Relaxed structures from a DFT study of these cases:
- a 2-atom Rh cluster on α-cristobalite SiO2(101) with 4.9 NH2 per nm²
- a single Rh adatom on α-cristobalite SiO2(101) with 4.9 NH2 per nm²
- a 3-atom Rh cluster on α-cristobalite SiO2(101) with 4.9 NH2 per nm²
- a 4-atom Rh cluster on α-cristobalite SiO2(101) with 4.9 NH2 per nm²
- a 5-atom Rh cluster on α-cristobalite SiO2(101) with 4.9 NH2 per nm²
- a 6-atom Rh cluster on α-cristobalite SiO2(101) with 4.9 NH2 per nm²

They can include metastable forms and reference structures, such as a clean host or a free molecule. Learned potentials proposed many of the starting structures, and made any amorphous part.

A slab (H24N8O56Rh2Si32, net moment 2 μB), relaxed in r2SCAN+rVV10 with the first 40 atoms held:
122
Lattice="12.8567 0 0 -2.0524 12.6918 0 0 0 27.6" pbc="T T F"
H 7.08 2.814 2
H 3.353 5.987 2
H -0.375 9.16 2
H 8.755 12.333 2
H 1.73 0.184 2.474
H 10.859 3.357 2.474
H 7.132 6.53 2.474
H 3.405 9.703 2.474
O 5.86 1.102 3.332
O 2.133 4.275 3.332
O 11.262 7.448 3.332
O 7.535 10.621 3.332
Si 6.589 2.542 3.355
Si 2.862 5.715 3.355
Si -0.866 8.888 3.355
Si 8.264 12.061 3.355
Si 2.254 0.294 3.843
O 9.267 0.518 3.774
Si 11.383 3.467 3.843
O 5.539 3.691 3.774
Si 7.656 6.64 3.843
O 1.812 6.864 3.774
Si 3.929 9.813 3.843
O 10.941 10.037 3.774
O 0 2.816 3.898
O 9.129 5.989 3.898
O 5.402 9.162 3.898
O 1.675 12.335 3.898
Si 5.232 0.017 4.345
O 2.383 1.84 4.29
Si 1.505 3.19 4.345
O 11.512 5.013 4.29
Si 10.634 6.363 4.345
O 7.785 8.186 4.29
Si 6.907 9.536 4.345
O 4.058 11.359 4.29
O 7.806 2.578 4.414
O 4.078 5.75 4.414
O 0.351 8.923 4.414
O 9.48 12.096 4.414
Si 5.378 4.894 4.849
Si 1.647 8.061 4.843
Si 10.778 11.24 4.85
Si 9.105 1.719 4.852
O 10.408 2.675 4.864
O 6.681 5.849 4.865
O 2.949 9.02 4.867
O -0.772 12.191 4.867
O 5.207 0.626 5.843
O 1.54 3.854 5.81
O 10.682 7.009 5.819
O 6.953 10.177 5.823
O 8.913 1.15 6.35
O 1.441 7.436 6.318
O 5.197 4.33 6.352
O 10.587 10.674 6.353
O 0.225 2.174 7.311
Si 0.956 3.613 7.288
O 9.351 5.352 7.344
Si 10.11 6.777 7.304
O 5.574 8.535 7.316
Si 6.369 9.945 7.305
Si 4.715 0.436 7.37
O 1.924 11.689 7.497
O 3.673 1.626 7.741
O -0.09 4.783 7.662
O 9.081 7.968 7.657
O 5.369 11.146 7.685
Si 9.528 1.314 7.84
Si 5.808 4.517 7.84
Si 2.066 7.598 7.798
O 11.012 0.685 7.908
O 3.539 6.953 7.891
Si -1.689 10.843 7.851
O 7.271 3.857 7.95
O -0.214 10.181 7.954
O 2.208 9.169 8.162
O 5.992 0.54 8.344
O 9.639 2.869 8.278
O 2.186 3.695 8.336
O 5.933 6.072 8.273
Si 5.032 7.416 8.349
O -1.538 12.392 8.291
Si 12.518 1.081 8.37
Si 8.791 4.244 8.383
O 11.325 6.826 8.37
O 7.571 9.951 8.385
Si 1.31 10.491 8.378
Si 3.478 2.845 8.796
Si -0.25 5.931 8.802
Si 8.881 9.096 8.808
Si 5.176 12.3 8.817
O 8.575 0.516 8.871
O 4.805 3.76 8.866
O 1.084 6.859 8.853
O 10.188 10.059 8.873
N -0.139 1.728 9.923
N 5.16 8.071 9.92
N 8.996 4.878 9.954
H 12.4 2.665 10.14
H 8.781 5.86 10.101
H 4.83 9.023 10.052
N 1.327 10.854 10.09
N -0.496 5.226 10.332
N 8.635 8.372 10.33
N 4.788 11.593 10.316
Rh 3.177 0.223 10.371
N 3.12 2.315 10.418
H 2.222 10.666 10.545
H 11.388 5.092 10.587
H 7.667 8.276 10.614
H 0.613 10.358 10.617
H -0.125 1.129 10.734
H 2.193 2.588 10.736
H 8.67 4.33 10.736
H 4.874 7.498 10.701
H 5.559 11.319 10.911
H 4.085 12.09 10.886
H 3.811 2.545 11.131
H 0.043 5.563 11.115
H 9.22 8.641 11.105
Rh 4.297 0.131 12.391

A slab (H24N8O56Rh2Si32, net moment 2 μB), relaxed in r2SCAN+rVV10 with the first 40 atoms held:
122
Lattice="12.8567 0 0 -2.0524 12.6918 0 0 0 27.6" pbc="T T F"
H 7.08 2.814 2
H 3.353 5.987 2
H -0.375 9.16 2
H 8.755 12.333 2
H 1.73 0.184 2.474
H 10.859 3.357 2.474
H 7.132 6.53 2.474
H 3.405 9.703 2.474
O 5.86 1.102 3.332
O 2.133 4.275 3.332
O 11.262 7.448 3.332
O 7.535 10.621 3.332
Si 6.589 2.542 3.355
Si 2.862 5.715 3.355
Si -0.866 8.888 3.355
Si 8.264 12.061 3.355
Si 2.254 0.294 3.843
O 9.267 0.518 3.774
Si 11.383 3.467 3.843
O 5.539 3.691 3.774
Si 7.656 6.64 3.843
O 1.812 6.864 3.774
Si 3.929 9.813 3.843
O 10.941 10.037 3.774
O 0 2.816 3.898
O 9.129 5.989 3.898
O 5.402 9.162 3.898
O 1.675 12.335 3.898
Si 5.232 0.017 4.345
O 2.383 1.84 4.29
Si 1.505 3.19 4.345
O 11.512 5.013 4.29
Si 10.634 6.363 4.345
O 7.785 8.186 4.29
Si 6.907 9.536 4.345
O 4.058 11.359 4.29
O 7.806 2.578 4.414
O 4.078 5.75 4.414
O 0.351 8.923 4.414
O 9.48 12.096 4.414
Si 9.107 1.724 4.839
Si 10.773 11.239 4.845
O 10.41 2.675 4.864
Si 5.376 4.892 4.851
O 6.679 5.847 4.862
Si 1.647 8.062 4.852
O 2.95 9.021 4.865
O -0.772 12.184 4.867
O 1.558 3.823 5.824
O 10.691 7.01 5.818
O 6.925 10.158 5.838
O 5.276 0.607 5.852
O 8.922 1.15 6.335
O 5.186 4.306 6.342
O 1.445 7.473 6.341
O 10.504 10.686 6.338
Si 4.7 0.416 7.344
O 0.265 2.122 7.332
Si 0.985 3.571 7.307
O 9.294 5.357 7.284
Si 10.1 6.757 7.291
Si 6.384 9.905 7.333
O 5.575 8.513 7.374
O 1.857 11.7 7.433
O 3.711 1.63 7.696
O -0.084 4.728 7.652
O 9.084 7.953 7.654
Si 9.545 1.366 7.809
Si 5.783 4.474 7.837
Si 2.022 7.617 7.847
O -0.238 10.156 7.772
Si -1.711 10.807 7.812
O 5.393 11.114 7.757
O 10.999 0.683 7.924
O 7.256 3.816 7.933
O 3.51 7.009 7.931
O 9.67 2.917 8.229
O 5.913 6.034 8.248
Si 8.766 4.258 8.344
O 2.09 9.173 8.291
O -1.57 12.343 8.313
O 5.923 0.445 8.428
Si 12.517 1.051 8.381
O 2.184 3.635 8.386
O 11.293 6.745 8.377
Si 5.022 7.38 8.396
O 7.599 9.941 8.395
Si 1.231 10.53 8.356
O 8.533 0.634 8.837
Si 3.48 2.775 8.842
Si -0.267 5.864 8.801
Si 8.896 9.066 8.818
Si 5.223 12.318 8.807
O 4.803 3.712 8.869
O 1.05 6.806 8.851
O 10.216 10.008 8.872
N -0.162 1.699 9.946
N 8.955 4.907 9.91
H 8.745 5.893 10.044
N 5.197 7.926 10.004
N 1.013 11.123 9.991
H -0.325 2.695 10.074
H 0.408 11.938 10.077
N -0.515 5.142 10.322
N 8.628 8.351 10.337
H 4.521 8.624 10.347
N 3.169 2.169 10.387
Rh 3.018 11.472 10.422
N 5.086 11.739 10.452
H 2.209 1.92 10.591
H 11.374 5.061 10.612
H 7.664 8.312 10.647
H 5.506 10.829 10.626
H 12.32 1.185 10.73
H 8.609 4.373 10.694
H 5.217 7.183 10.693
H 0.722 10.417 10.667
H 3.83 1.587 10.881
H 0.088 5.395 11.089
H 9.265 8.518 11.098
H 5.415 12.374 11.173
Rh 3.035 9.799 12.033

A slab (H24N8O56Rh2Si32), relaxed in PBEsol with the first 40 atoms held:
122
Lattice="12.8567 0 0 -2.0524 12.6918 0 0 0 27.6" pbc="T T F"
H 7.08 2.814 2
H 3.353 5.987 2
H -0.375 9.16 2
H 8.755 12.333 2
H 1.73 0.184 2.474
H 10.859 3.357 2.474
H 7.132 6.53 2.474
H 3.405 9.703 2.474
O 5.86 1.102 3.332
O 2.133 4.275 3.332
O 11.262 7.448 3.332
O 7.535 10.621 3.332
Si 6.589 2.542 3.355
Si 2.862 5.715 3.355
Si -0.866 8.888 3.355
Si 8.264 12.061 3.355
Si 2.254 0.294 3.843
O 9.267 0.518 3.774
Si 11.383 3.467 3.843
O 5.539 3.691 3.774
Si 7.656 6.64 3.843
O 1.812 6.864 3.774
Si 3.929 9.813 3.843
O 10.941 10.037 3.774
O 0 2.816 3.898
O 9.129 5.989 3.898
O 5.402 9.162 3.898
O 1.675 12.335 3.898
Si 5.232 0.017 4.345
O 2.383 1.84 4.29
Si 1.505 3.19 4.345
O 11.512 5.013 4.29
Si 10.634 6.363 4.345
O 7.785 8.186 4.29
Si 6.907 9.536 4.345
O 4.058 11.359 4.29
O 7.806 2.578 4.414
O 4.078 5.75 4.414
O 0.351 8.923 4.414
O 9.48 12.096 4.414
Si 9.106 1.72 4.86
O 10.418 2.671 4.885
Si 5.377 4.902 4.868
O 6.705 5.824 4.881
Si 1.652 8.069 4.855
O 2.953 9.029 4.879
Si 10.779 11.235 4.871
O -0.77 12.195 4.879
O 10.778 6.942 5.849
O 6.972 10.129 5.849
O 5.239 0.623 5.85
O 1.515 3.797 5.852
O 8.864 1.197 6.378
O 5.122 4.435 6.413
O 1.423 7.504 6.354
O 10.575 10.688 6.382
O 5.484 8.37 7.059
Si 4.593 0.394 7.313
Si 0.904 3.551 7.325
O 9.315 5.314 7.285
Si 10.084 6.758 7.292
Si 6.221 9.817 7.273
O 0.122 2.131 7.376
O 5.243 11.138 7.433
O 1.666 11.719 7.356
O 9.159 8.06 7.479
O 3.634 1.659 7.646
O -0.129 4.746 7.703
Si 9.377 1.342 7.909
Si 5.648 4.583 7.938
Si 2.005 7.707 7.857
Si 11.005 10.802 7.947
O 7.12 3.911 8.036
O 3.485 7.11 8
O 10.856 0.721 8.069
O -0.364 10.17 8.16
O 2.056 9.263 8.33
O 5.776 0.351 8.432
O 9.453 2.897 8.41
O 2.08 3.606 8.443
Si 8.646 4.313 8.367
O 7.463 10.012 8.412
O -1.71 12.361 8.423
Si 12.394 1.07 8.463
O 5.807 6.11 8.519
O 11.187 6.733 8.51
Si 4.995 7.606 8.513
Si 1.172 10.622 8.456
Si 5.067 12.155 8.677
Si 3.404 2.743 8.836
Si -0.295 5.91 8.821
Si 8.685 8.922 8.806
O 8.372 0.489 8.872
O 4.677 3.751 8.945
O 0.977 6.915 8.852
O 9.951 10.028 8.895
Rh 7.425 7.022 9.634
Rh 5.972 9.183 9.761
N 8.663 5.157 9.902
N -0.242 1.752 10.034
N 1.497 11.283 10.012
N 4.9 11.194 10.134
H 1.37 12.3 10.12
H 12.168 2.667 10.168
H 9.618 5.385 10.21
N 3.133 1.948 10.332
N 4.547 7.867 10.345
H 3.895 11.016 10.312
N -0.512 5.158 10.366
N 8.835 8.211 10.462
H 2.132 1.857 10.552
H 0.307 4.612 10.649
H 3.618 8.21 10.602
H 8.21 4.65 10.669
H 9.758 7.814 10.681
H 12.337 1.141 10.803
H 1.075 10.806 10.808
H 4.882 7.172 11.017
H 5.29 11.631 10.973
H 3.662 2.258 11.144
H -0.722 5.801 11.131
H 8.505 8.766 11.258

A slab (H24N8O56Rh2Si32), relaxed in rev-vdW-DF2 with the first 40 atoms held:
122
Lattice="12.8567 0 0 -2.0524 12.6918 0 0 0 27.6" pbc="T T F"
H 7.08 2.814 2
H 3.353 5.987 2
H -0.375 9.16 2
H 8.755 12.333 2
H 1.73 0.184 2.474
H 10.859 3.357 2.474
H 7.132 6.53 2.474
H 3.405 9.703 2.474
O 5.86 1.102 3.332
O 2.133 4.275 3.332
O 11.262 7.448 3.332
O 7.535 10.621 3.332
Si 6.589 2.542 3.355
Si 2.862 5.715 3.355
Si -0.866 8.888 3.355
Si 8.264 12.061 3.355
Si 2.254 0.294 3.843
O 9.267 0.518 3.774
Si 11.383 3.467 3.843
O 5.539 3.691 3.774
Si 7.656 6.64 3.843
O 1.812 6.864 3.774
Si 3.929 9.813 3.843
O 10.941 10.037 3.774
O 0 2.816 3.898
O 9.129 5.989 3.898
O 5.402 9.162 3.898
O 1.675 12.335 3.898
Si 5.232 0.017 4.345
O 2.383 1.84 4.29
Si 1.505 3.19 4.345
O 11.512 5.013 4.29
Si 10.634 6.363 4.345
O 7.785 8.186 4.29
Si 6.907 9.536 4.345
O 4.058 11.359 4.29
O 7.806 2.578 4.414
O 4.078 5.75 4.414
O 0.351 8.923 4.414
O 9.48 12.096 4.414
Si 9.103 1.717 4.864
O 10.419 2.669 4.897
Si 5.377 4.899 4.875
O 6.706 5.826 4.891
Si 1.65 8.065 4.861
O 2.955 9.027 4.89
Si 10.777 11.232 4.875
O -0.768 12.195 4.89
O 10.782 6.959 5.845
O 6.98 10.143 5.85
O 5.237 0.635 5.851
O 1.514 3.807 5.855
O 8.841 1.165 6.372
O 5.126 4.406 6.414
O 1.407 7.481 6.355
O 10.557 10.662 6.376
O 5.518 8.353 7.07
Si 4.592 0.389 7.315
Si 0.906 3.546 7.33
O 9.356 5.294 7.288
Si 10.099 6.757 7.292
Si 6.235 9.812 7.272
O 1.689 11.693 7.348
O 0.137 2.113 7.37
O 9.138 8.036 7.491
O 5.231 11.11 7.468
O 3.607 1.633 7.666
O -0.145 4.726 7.726
Si 9.398 1.294 7.89
Si 5.679 4.548 7.935
Si 2.021 7.67 7.85
Si 11.026 10.769 7.932
O 10.878 0.647 7.996
O 7.16 3.878 8.016
O 3.504 7.062 7.953
O -0.345 10.113 8.106
O 2.093 9.232 8.319
O 5.781 0.359 8.434
Si 12.403 1.024 8.431
O 9.512 2.854 8.383
Si 8.693 4.269 8.359
O 7.449 9.977 8.444
Si 1.186 10.581 8.434
O -1.659 12.333 8.399
O 2.086 3.607 8.451
O 5.832 6.078 8.514
O 11.212 6.764 8.5
Si 4.999 7.566 8.513
Si 5.063 12.15 8.702
Si -0.293 5.907 8.836
Si 8.698 8.91 8.825
O 8.395 0.461 8.879
Si 3.407 2.736 8.851
O 4.709 3.713 8.946
O 1.005 6.885 8.869
O 9.969 10.016 8.898
Rh 7.442 6.993 9.686
Rh 5.938 9.125 9.821
N 8.715 5.087 9.91
N 12.555 1.684 10.024
N 1.462 11.233 10.006
H 1.309 12.24 10.134
H 12.036 2.553 10.179
H 9.669 5.293 10.234
N 4.882 11.215 10.175
N 3.15 1.971 10.368
N -0.552 5.172 10.386
N 4.501 7.769 10.354
H 3.885 11.035 10.367
N 8.861 8.223 10.495
H 2.166 1.878 10.634
H 3.568 8.105 10.606
H 0.199 4.531 10.655
H 8.247 4.572 10.663
H 9.787 7.836 10.712
H 12.324 1.032 10.774
H 1.053 10.727 10.791
H 4.825 7.066 11.022
H 5.287 11.649 11.008
H 3.724 2.253 11.158
H -0.682 5.827 11.157
H 8.541 8.79 11.285

A slab (H24N8O56Rh2Si32, net moment 2 μB), relaxed in PBEsol with the first 40 atoms held:
122
Lattice="12.8567 0 0 -2.0524 12.6918 0 0 0 27.6" pbc="T T F"
H 7.08 2.814 2
H 3.353 5.987 2
H -0.375 9.16 2
H 8.755 12.333 2
H 1.73 0.184 2.474
H 10.859 3.357 2.474
H 7.132 6.53 2.474
H 3.405 9.703 2.474
O 5.86 1.102 3.332
O 2.133 4.275 3.332
O 11.262 7.448 3.332
O 7.535 10.621 3.332
Si 6.589 2.542 3.355
Si 2.862 5.715 3.355
Si -0.866 8.888 3.355
Si 8.264 12.061 3.355
Si 2.254 0.294 3.843
O 9.267 0.518 3.774
Si 11.383 3.467 3.843
O 5.539 3.691 3.774
Si 7.656 6.64 3.843
O 1.812 6.864 3.774
Si 3.929 9.813 3.843
O 10.941 10.037 3.774
O 0 2.816 3.898
O 9.129 5.989 3.898
O 5.402 9.162 3.898
O 1.675 12.335 3.898
Si 5.232 0.017 4.345
O 2.383 1.84 4.29
Si 1.505 3.19 4.345
O 11.512 5.013 4.29
Si 10.634 6.363 4.345
O 7.785 8.186 4.29
Si 6.907 9.536 4.345
O 4.058 11.359 4.29
O 7.806 2.578 4.414
O 4.078 5.75 4.414
O 0.351 8.923 4.414
O 9.48 12.096 4.414
Si 9.108 1.719 4.866
O 10.415 2.676 4.881
Si 5.381 4.893 4.864
O 6.688 5.85 4.881
Si 1.65 8.06 4.859
O 2.955 9.021 4.884
Si 10.781 11.239 4.866
O -0.765 12.191 4.883
O 1.546 3.849 5.82
O 10.685 7.008 5.827
O 6.947 10.172 5.834
O 5.206 0.614 5.859
O 1.442 7.443 6.347
O 8.913 1.166 6.377
O 5.198 4.343 6.382
O 10.582 10.699 6.388
O 0.219 2.164 7.337
Si 0.948 3.61 7.3
Si 10.095 6.781 7.312
O 5.542 8.538 7.343
Si 6.348 9.95 7.319
Si 4.697 0.431 7.39
O 9.324 5.356 7.358
O 1.892 11.682 7.513
O -0.11 4.787 7.646
O 9.063 7.985 7.641
O 3.655 1.64 7.732
O 5.349 11.164 7.683
Si 2.037 7.601 7.849
Si 9.506 1.336 7.885
Si 5.786 4.532 7.888
Si -1.722 10.859 7.908
O 10.992 0.697 7.979
O 7.251 3.868 8.029
O 3.514 6.956 7.978
O -0.247 10.187 8.037
O 2.175 9.171 8.236
O 9.626 2.891 8.342
O 5.915 6.087 8.341
O 5.962 0.536 8.388
Si 12.5 1.111 8.437
O 2.168 3.71 8.367
Si 8.778 4.273 8.441
O 11.302 6.836 8.395
Si 5.013 7.44 8.415
O 7.545 9.962 8.414
Si 1.285 10.508 8.44
O -1.567 12.403 8.39
Si 3.457 2.836 8.822
Si -0.283 5.909 8.818
Si 8.849 9.082 8.827
O 8.548 0.533 8.916
O 4.781 3.764 8.915
O 1.051 6.845 8.903
O 10.151 10.059 8.928
Si 5.157 12.292 8.853
N -0.142 1.814 9.974
N 9.022 4.943 10.001
N 5.182 8.12 9.98
H -0.432 2.789 10.127
H 8.814 5.946 10.118
H 4.882 9.098 10.091
N 1.338 10.889 10.158
N -0.584 5.143 10.321
N 8.566 8.295 10.323
N 4.791 11.555 10.35
Rh 3.2 0.234 10.415
N 3.066 2.293 10.441
H 11.262 5.05 10.509
H 7.565 8.217 10.546
H 2.262 10.719 10.596
H 2.101 2.525 10.717
H 0.637 10.38 10.711
H 12.587 1.245 10.808
H 8.657 4.417 10.795
H 4.854 7.566 10.771
H 5.593 11.332 10.941
H 4.065 12.069 10.942
H -0.091 5.486 11.143
H 9.1 8.596 11.135
H 3.739 2.526 11.192
Rh 4.549 0.228 12.256

A slab (H24N8O56Rh2Si32, net moment 2 μB), relaxed in rev-vdW-DF2 with the first 40 atoms held:
122
Lattice="12.8567 0 0 -2.0524 12.6918 0 0 0 27.6" pbc="T T F"
H 7.08 2.814 2
H 3.353 5.987 2
H -0.375 9.16 2
H 8.755 12.333 2
H 1.73 0.184 2.474
H 10.859 3.357 2.474
H 7.132 6.53 2.474
H 3.405 9.703 2.474
O 5.86 1.102 3.332
O 2.133 4.275 3.332
O 11.262 7.448 3.332
O 7.535 10.621 3.332
Si 6.589 2.542 3.355
Si 2.862 5.715 3.355
Si -0.866 8.888 3.355
Si 8.264 12.061 3.355
Si 2.254 0.294 3.843
O 9.267 0.518 3.774
Si 11.383 3.467 3.843
O 5.539 3.691 3.774
Si 7.656 6.64 3.843
O 1.812 6.864 3.774
Si 3.929 9.813 3.843
O 10.941 10.037 3.774
O 0 2.816 3.898
O 9.129 5.989 3.898
O 5.402 9.162 3.898
O 1.675 12.335 3.898
Si 5.232 0.017 4.345
O 2.383 1.84 4.29
Si 1.505 3.19 4.345
O 11.512 5.013 4.29
Si 10.634 6.363 4.345
O 7.785 8.186 4.29
Si 6.907 9.536 4.345
O 4.058 11.359 4.29
O 7.806 2.578 4.414
O 4.078 5.75 4.414
O 0.351 8.923 4.414
O 9.48 12.096 4.414
Si 9.106 1.716 4.87
O 10.416 2.675 4.891
Si 5.379 4.89 4.868
O 6.689 5.849 4.892
Si 1.649 8.057 4.863
O 2.957 9.021 4.894
Si 10.779 11.236 4.869
O -0.763 12.191 4.894
O 1.542 3.859 5.822
O 10.682 7.016 5.83
O 6.955 10.182 5.835
O 5.213 0.629 5.857
O 1.432 7.424 6.346
O 8.898 1.139 6.373
O 5.187 4.315 6.378
O 10.574 10.663 6.38
O 0.224 2.158 7.331
Si 0.947 3.612 7.306
Si 10.099 6.78 7.321
O 5.571 8.521 7.339
Si 6.358 9.947 7.322
Si 4.706 0.432 7.39
O 9.347 5.339 7.365
O 1.913 11.673 7.508
O -0.118 4.781 7.676
O 9.05 7.969 7.669
O 5.338 11.148 7.693
O 3.647 1.625 7.753
Si 2.069 7.577 7.834
O 11.013 0.639 7.925
Si 9.53 1.297 7.87
Si 5.812 4.496 7.874
O 3.544 6.91 7.923
Si -1.691 10.824 7.888
O 7.277 3.812 7.977
O -0.215 10.137 7.986
O 2.234 9.154 8.21
O 9.672 2.857 8.319
O 5.963 6.057 8.317
O -1.516 12.378 8.343
O 5.97 0.543 8.397
Si 12.517 1.067 8.407
O 2.174 3.712 8.373
Si 8.798 4.228 8.422
O 11.312 6.847 8.405
Si 5.039 7.399 8.39
O 7.555 9.972 8.424
Si 1.313 10.475 8.414
Si 3.463 2.837 8.833
Si -0.27 5.924 8.839
Si 8.859 9.088 8.846
O 8.571 0.508 8.919
O 4.805 3.747 8.919
O 1.082 6.844 8.906
O 10.182 10.046 8.928
Si 5.162 12.288 8.86
N -0.16 1.73 9.967
N 8.993 4.869 10.002
N 5.163 8.057 9.971
H 8.763 5.859 10.147
H 4.83 9.018 10.105
N 1.326 10.842 10.142
H 12.362 2.675 10.169
Rh 3.174 0.208 10.449
N -0.538 5.197 10.367
N 8.596 8.338 10.365
N 4.797 11.551 10.362
N 3.089 2.3 10.465
H 11.329 5.075 10.605
H 7.612 8.248 10.632
H 2.233 10.644 10.597
H 0.606 10.325 10.663
H 12.664 1.126 10.786
H 2.145 2.569 10.769
H 8.648 4.311 10.783
H 4.863 7.475 10.751
H 5.597 11.286 10.939
H 4.099 12.052 10.963
H 3.779 2.546 11.192
H -0.007 5.535 11.166
H 9.171 8.619 11.155
Rh 4.416 0.168 12.396

A slab (H24N8O56Rh3Si32, net moment 1 μB), relaxed in r2SCAN+rVV10 with the first 40 atoms held:
123
Lattice="12.8567 0 0 -2.0524 12.6918 0 0 0 27.6" pbc="T T F"
H 7.08 2.814 2
H 3.353 5.987 2
H -0.375 9.16 2
H 8.755 12.333 2
H 1.73 0.184 2.474
H 10.859 3.357 2.474
H 7.132 6.53 2.474
H 3.405 9.703 2.474
O 5.86 1.102 3.332
O 2.133 4.275 3.332
O 11.262 7.448 3.332
O 7.535 10.621 3.332
Si 6.589 2.542 3.355
Si 2.862 5.715 3.355
Si -0.866 8.888 3.355
Si 8.264 12.061 3.355
Si 2.254 0.294 3.843
O 9.267 0.518 3.774
Si 11.383 3.467 3.843
O 5.539 3.691 3.774
Si 7.656 6.64 3.843
O 1.812 6.864 3.774
Si 3.929 9.813 3.843
O 10.941 10.037 3.774
O 0 2.816 3.898
O 9.129 5.989 3.898
O 5.402 9.162 3.898
O 1.675 12.335 3.898
Si 5.232 0.017 4.345
O 2.383 1.84 4.29
Si 1.505 3.19 4.345
O 11.512 5.013 4.29
Si 10.634 6.363 4.345
O 7.785 8.186 4.29
Si 6.907 9.536 4.345
O 4.058 11.359 4.29
O 7.806 2.578 4.414
O 4.078 5.75 4.414
O 0.351 8.923 4.414
O 9.48 12.096 4.414
Si 5.375 4.893 4.849
Si 1.653 8.07 4.841
Si 10.777 11.236 4.849
Si 9.103 1.714 4.851
O 10.406 2.674 4.869
O 6.684 5.842 4.868
O 2.955 9.024 4.865
O -0.776 12.193 4.866
O 5.281 0.671 5.819
O 1.504 3.812 5.844
O 10.681 6.96 5.845
O 6.964 10.191 5.816
O 8.901 1.094 6.328
O 5.135 4.331 6.343
O 1.472 7.495 6.335
O 10.575 10.624 6.329
Si 4.693 0.438 7.3
Si 10.116 6.788 7.345
O 5.657 8.515 7.325
Si 6.398 9.951 7.303
O 1.811 11.744 7.298
O 0.186 2.193 7.427
Si 0.96 3.613 7.352
O 9.341 5.378 7.473
O 3.706 1.65 7.688
O 9.104 8.004 7.652
O 5.345 11.119 7.665
Si 9.469 1.295 7.83
Si 5.744 4.498 7.83
O -0.012 4.845 7.76
Si 2.103 7.725 7.804
Si -1.664 10.814 7.811
O 7.209 3.823 7.879
O 3.56 7.049 7.92
O -0.195 10.152 7.911
O 10.95 0.663 7.961
O 9.575 2.863 8.181
O 2.237 9.286 8.203
O -1.52 12.389 8.161
O 5.906 6.041 8.283
Si 1.308 10.608 8.332
O 5.881 0.415 8.392
Si 12.467 1.012 8.375
O 2.184 3.647 8.412
Si 8.705 4.203 8.372
O 11.323 6.844 8.426
Si 5.075 7.43 8.372
O 7.602 9.999 8.379
Si 3.48 2.772 8.835
O 1.108 7.008 8.85
Si 8.902 9.129 8.81
Si 5.143 12.252 8.813
O 8.494 0.529 8.866
O 4.787 3.737 8.888
Si -0.191 6.047 8.852
O 10.215 10.085 8.877
N 5.268 8.07 9.938
N 1.475 11.232 9.913
N 8.647 4.707 10.037
N 12.548 1.411 10.067
H 5.086 9.058 10.086
H 1.138 12.177 10.074
H 8.807 5.703 10.183
N 3.146 2.055 10.346
Rh -0.198 3.494 10.29
N 8.664 8.385 10.321
N 4.908 11.534 10.338
H 7.781 4.463 10.51
N -0.282 5.569 10.512
H 0.458 0.976 10.574
H 11.695 1.262 10.618
H 7.698 8.255 10.598
H 3.942 11.432 10.626
H 4.941 7.533 10.729
H 1.207 10.639 10.685
H 3.929 1.815 10.938
H 2.416 2.497 10.901
H 11.657 5.583 10.99
Rh 10.31 3.682 11.13
H 0.439 5.92 11.13
H 9.236 8.658 11.104
H 5.495 11.822 11.105
Rh 11.999 3.156 12.66
